DFT results

Task: estimate the r2SCAN result for rhombohedral ordered Cs<sub>0.5</sub>K<sub>0.375</sub>Na<sub>0.125</sub>F (space group R-3m, no. 166).
Answer: electron effective mass 0.54 m_e

Task: estimate the r2SCAN result for γ-Li<sub>3</sub>O<sub>4</sub>P.
Answer: electron effective mass 0.64 m_e

Task: estimate the r2SCAN result for RbTl2CdF5 (space group Immm).
Answer: electron effective mass 0.63 m_e

Q: What does r2SCAN give for cubic F<sub>6</sub>Fr<sub>2</sub>KRu (space group Fm-3m, no. 225)?
A: The electron effective mass is 16.00 m_e.

Q: What does r2SCAN+U give for FeSeO4 (space group Cmcm)?
A: The electron effective mass is 0.50 m_e.

Task: estimate the r2SCAN result for rhombohedral AgO<sub>12</sub>P<sub>3</sub>Zr<sub>2</sub> (space group R-3c, no. 167).
Answer: electron effective mass 4.90 m_e

Task: estimate the r2SCAN+rVV10 result for orthorhombic CaS<sub>4</sub>Sn<sub>2</sub> (space group Pnma, no. 62).
Answer: electron effective mass 0.78 m_e

Q: What does r2SCAN+rVV10 give for orthorhombic Cl<sub>4</sub>Os (space group Cmmm, no. 65)?
A: The electron effective mass is 4.30 m_e.

Task: estimate the r2SCAN+U result for monoclinic F<sub>2</sub>Mn<sub>3</sub>O<sub>4</sub> (space group Cm, no. 8).
Answer: electron effective mass 4.80 m_e

Q: What does r2SCAN+rVV10 give for KAlSiS4 (space group I-4)?
A: The electron effective mass is 2.30 m_e.

Q: What does r2SCAN+rVV10 give for monoclinic S<sub>2</sub>SeZr (space group P2<sub>1</sub>/m, no. 11)?
A: The electron effective mass is 0.81 m_e.

Task: estimate the r2SCAN result for Cs2NaIF6 (space group P-1).
Answer: electron effective mass 3.90 m_e